crystal  symmetry  case  method  surface energy per unit area [J/m2]
La3Nb8O24  C2/m  (20-1) surface  DFT (r2SCAN)  1.05
Heusler Ni<sub>2</sub>MnSn  -  (331) surface  DFT (r2SCAN)  1.48